transition-state theory on r2SCAN+rVV10 gives the reaction O-H* + Hf(NMe2)4 → O-Hf(NMe2)3* + HNMe2 (Hf(NMe2)4 = tetrakis(dimethylamido)hafnium) on methyl-functionalized amorphous SiO₂ (model of SiOCH) with 2.8 Si-CH₃/nm² and 1.4 OH/nm² (1.45 nm² cell, gas at 10 Pa) (remark: not checked against measurements; an upper limit; one patch of a glass that a learned potential made; the slab may have a lower form) a Arrhenius activation energy of desorption of the gaseous product (250 °C) of 0.69 eV, a log10 of the prefactor of desorption of the gaseous product in s⁻¹ (250 °C) of 17.7 and a log10 of the rate constant of desorption of the gaseous product in s⁻¹ (250 °C) of 11.0.